First-principles data

- intermetallic Fe₂CoCu in Pmmm, (110) face, 8.0 Å thick: EAM (force field) surface formation energy 1.50 J/m²
- zinc-blende hafnium monocarbide in F-43m, (110) face, 8.8 Å thick: DFT-PBEsol surface formation energy 2.14 J/m² [experiment: HfC (phase not stated): mean surface energy 2.13 J/m² (1723 K, multiphase equilibrium)]